When Co₂AlNi intermetallic (space group P6̄m2) is calculated with EAM (force field) (remark: doubtful: it relaxed to a cell whose proportions differ from the given one's by over 8%), the shear modulus (Hill average) is 43.80 GPa, the Young's modulus (Hill average) is 117.2 GPa, the elastic constant C11 is 187.2 GPa, the elastic constant C12 is 103.0 GPa, the elastic constant C13 is 74.27 GPa and the elastic constant C33 is 205.3 GPa. We ran r²SCAN on BaCu₂Se₂ (barium copper selenide) (space group I4/mmm) and found that its shear modulus (Hill average) is 23.16 GPa, its Young's modulus (Hill average) is 61.74 GPa, its elastic constant C11 is 117.7 GPa, its elastic constant C12 is 22.02 GPa and its elastic constant C13 is 43.74 GPa. We ran EAM (force field) on Fe₄Co₃Pt intermetallic (space group Im3̄m) and found that its shear modulus (Hill average) is 77.54 GPa, its Young's modulus (Hill average) is 208.1 GPa, its elastic constant C11 is 264.3 GPa, its elastic constant C12 is 196.8 GPa and its elastic constant C44 is 133.8 GPa. When Li₄AgCuP₂ (lithium silver copper phosphide) (space group R3m) is calculated with PET-MAD-S 1.6 (machine-learned potential), the shear modulus (Hill average) is 30.84 GPa, the Young's modulus (Hill average) is 79.72 GPa, the elastic constant C11 is 121.8 GPa, the elastic constant C12 is 47.45 GPa, the elastic constant C13 is 19.11 GPa and the elastic constant C33 is 161.4 GPa. When half-Heusler BiNiSc (space group F4̄3m) is calculated with MACE-MPA-0 (machine-learned potential), the shear modulus (Hill average) is 51.21 GPa, the Young's modulus (Hill average) is 130.5 GPa, the elastic constant C11 is 167.6 GPa, the elastic constant C12 is 60.92 GPa, the elastic constant C44 is 49.83 GPa and the Poisson's ratio (Hill average) is 0.275. We ran GGA-PBE on Ca₂Sb (calcium antimonide) (space group I4/mmm) (remark: doubtful) and found that its shear modulus (Hill average) is 25.56 GPa, its Young's modulus (Hill average) is 61.58 GPa, its elastic constant C11 is 61.10 GPa, its elastic constant C12 is 16.24 GPa, its elastic constant C13 is 18.43 GPa and its elastic constant C33 is 89.52 GPa. We ran MACE-MPA-0 (machine-learned potential) on LiCa₂ReO₆ (lithium calcium rhenium oxide) (space group Fm3̄m) and found that its shear modulus (Hill average) is 43.27 GPa, its Young's modulus (Hill average) is 113.8 GPa, its elastic constant C11 is 154.9 GPa, its elastic constant C12 is 76.53 GPa, its elastic constant C44 is 46.21 GPa and its Poisson's ratio (Hill average) is 0.315. When NiCo₂AgAl₂ intermetallic (space group P4̄m2) is calculated with EAM (force field) (remark: doubtful: it relaxed to a cell whose proportions differ from the given one's by over 8%), the shear modulus (Hill average) is 17.28 GPa, the Young's modulus (Hill average) is 48.58 GPa, the elastic constant C11 is 91.77 GPa, the elastic constant C12 is 81.23 GPa, the elastic constant C13 is 80.48 GPa and the elastic constant C33 is 105.6 GPa. When ordered AlP₀.₅As₀.₅ (space group P3m1) (cell parameters taken from Ga₂PAs) is calculated with GFN1-xTB (tight binding), the shear modulus (Hill average) is 29.97 GPa, the Young's modulus (Hill average) is 73.76 GPa, the elastic constant C11 is 89.55 GPa, the elastic constant C12 is 30.05 GPa, the elastic constant C13 is 17.02 GPa and the elastic constant C33 is 103.5 GPa. We ran SevenNet-l3i5 (machine-learned potential) on ordered In₀.₅Sc₀.₅N (space group P3m1) and found that its shear modulus (Hill average) is 38.51 GPa, its Young's modulus (Hill average) is 103.3 GPa, its elastic constant C11 is 195.2 GPa, its elastic constant C12 is 121.7 GPa, its elastic constant C13 is 93.37 GPa and its elastic constant C33 is 93.63 GPa. We ran WC on chalcopyrite ZnGeAs₂ (space group I4̄2d) and found that its shear modulus (Hill average) is 38.94 GPa, its Young's modulus (Hill average) is 99.45 GPa, its elastic constant C11 is 109.2 GPa, its elastic constant C12 is 56.72 GPa, its elastic constant C13 is 56.82 GPa and its elastic constant C33 is 109.4 GPa. We ran PET-OMat-S (machine-learned potential) on HfZr₂N₃ (hafnium zirconium nitride) (space group P3̄m1) and found that its shear modulus (Hill average) is 141.1 GPa, its Young's modulus (Hill average) is 352.5 GPa, its elastic constant C11 is 447.8 GPa, its elastic constant C12 is 140.4 GPa, its elastic constant C13 is 112.7 GPa and its elastic constant C33 is 479.1 GPa. When ordered Ca₀.₅Sr₀.₅SnO₃ (space group P4/mmm) is calculated with rigid-ion Morse (force field), the shear modulus (Hill average) is 92.54 GPa, the Young's modulus (Hill average) is 232.0 GPa, the elastic constant C11 is 299.9 GPa, the elastic constant C12 is 86.69 GPa, the elastic constant C13 is 84.96 GPa and the elastic constant C33 is 300.6 GPa. When ScSbSe₂Te (space group R3m) is calculated with SevenNet-0+D3(BJ) (machine-learned potential), the shear modulus (Hill average) is 17.70 GPa, the Young's modulus (Hill average) is 46.60 GPa, the elastic constant C11 is 70.46 GPa, the elastic constant C12 is 28.49 GPa, the elastic constant C13 is 28.74 GPa and the elastic constant C33 is 68.69 GPa. We ran MACE-MPA-0 (machine-learned potential) on CaZnO₂ (calcium zinc oxide) (space group Cmmm) and found that its shear modulus (Hill average) is 15.31 GPa, its Young's modulus (Hill average) is 43.28 GPa, its Poisson's ratio (Hill average) is 0.413, its longitudinal speed of sound in a polycrystal is 5.339 km/s, its transverse speed of sound in a polycrystal is 2.052 km/s and its elastic Debye temperature is 276.8 K. When ZrGe₃Si₂N₈ (space group Pm) is calculated with MACE-MPA-0 (machine-learned potential), the shear modulus (Hill average) is 58.16 GPa, the Young's modulus (Hill average) is 155.9 GPa, the Poisson's ratio (Hill average) is 0.341, the longitudinal speed of sound in a polycrystal is 7.362 km/s, the transverse speed of sound in a polycrystal is 3.620 km/s and the elastic Debye temperature is 517.9 K. We ran PET-OMat-S (machine-learned potential) on TiP-type ZrAs (space group P6₃/mmc) and found that its shear modulus (Hill average) is 62.60 GPa, its Young's modulus (Hill average) is 158.9 GPa, its elastic constant C11 is 165.5 GPa, its elastic constant C12 is 75.82 GPa, its elastic constant C13 is 91.92 GPa and its elastic constant C33 is 187.6 GPa. We ran PET-OMAD-S (machine-learned potential) on PtSi (platinum silicide) (space group P6₃/mmc) and found that its shear modulus (Hill average) is 56.14 GPa, its Young's modulus (Hill average) is 152.9 GPa, its energy relative to the Pnma structure is 121.1 meV/atom, its Poisson's ratio (Hill average) is 0.362, its longitudinal speed of sound in a polycrystal is 4.684 km/s and its transverse speed of sound in a polycrystal is 2.179 km/s. When SiSe2 (space group I-42d) is calculated with GGA-PBE, the shear modulus (Hill average) is 14.29 GPa, the Young's modulus (Hill average) is 34.38 GPa, the elastic constant C11 is 38.65 GPa, the elastic constant C12 is -1.62 GPa and the elastic constant C13 is 17.76 GPa. We ran GGA-PBE on Sn3P4 (space group P63/m) and found that its shear modulus (Hill average) is 13.56 GPa, its Young's modulus (Hill average) is 36.49 GPa, its elastic constant C11 is 55.26 GPa, its elastic constant C12 is 34.77 GPa, its elastic constant C13 is 24.81 GPa and its elastic constant C33 is 77.13 GPa. We ran PET-OMat-S (machine-learned potential) on WSiC₂ (space group P3m1) and found that its shear modulus (Hill average) is 74.68 GPa, its Young's modulus (Hill average) is 201.2 GPa, its elastic constant C11 is 336.4 GPa, its elastic constant C12 is 144.2 GPa, its elastic constant C13 is 141.7 GPa and its elastic constant C33 is 468.1 GPa. We ran SevenNet-l3i5+D3(BJ) (machine-learned potential) on ordered Zr₀.₂₅Hf₀.₇₅O₂ (space group C222) and found that its shear modulus (Hill average) is 42.05 GPa, its Young's modulus (Hill average) is 117.3 GPa, its Poisson's ratio (Hill average) is 0.395, its longitudinal speed of sound in a polycrystal is 5.732 km/s, its transverse speed of sound in a polycrystal is 2.387 km/s and its elastic Debye temperature is 332.4 K. We ran MACE-MPA-0 (machine-learned potential) on Ru₂Sr₃O₅Br₂ (space group I4/mmm) and found that its shear modulus (Hill average) is 24.23 GPa, its Young's modulus (Hill average) is 64.57 GPa, its elastic constant C11 is 119.6 GPa, its elastic constant C12 is 60.95 GPa, its elastic constant C13 is 39.96 GPa and its elastic constant C33 is 78.20 GPa. We ran MACE-MPA-0 (machine-learned potential) on PbZnCdGeO₆ (space group R3) and found that its shear modulus (Hill average) is 38.91 GPa, its Young's modulus (Hill average) is 106.4 GPa, its elastic constant C11 is 245.5 GPa, its elastic constant C12 is 135.2 GPa, its elastic constant C13 is 81.58 GPa and its elastic constant C33 is 164.1 GPa.